DFT results

Within r²SCAN with a full core hole, an O atom (neighbours Ga at 1.79 Å (which has 4 O), In at 2.05 Å (5 O), Zn at 2.09 Å (5 O)) in a-InGaZnO4 (defect-free, quenched sample 1, 1 eV broadening, energy scale calibrated to ZnO's measured peak) (remark: not checked against measurements; a learned potential made the glass) is found to have a σ_peak (O K-edge absorption, 1st of 3 peaks) of 0.94 Mb, a σ_abs at O K-edge peak 2 of 3 of 0.72 Mb and an O K-edge XANES intensity at the top of peak 3 of 3 (as a cross section) of 0.40 Mb.